[PET-OMat-S (machine-learned potential)] Cu3Ag2Pt (#160): Hill-averaged shear modulus GH = 44.41 GPa, Hill-averaged Young's modulus = 119.9 GPa, elastic constant C11 = 211.8 GPa, elastic constant C12 = 110.3 GPa, elastic constant C13 = 88.04 GPa, elastic constant C33 = 204.8 GPa
[r2SCAN] W2AlInO8 (Cm): WAlO4–WInO4 mixing energy (C2/m endmembers as reference) = 18.90 meV atom⁻¹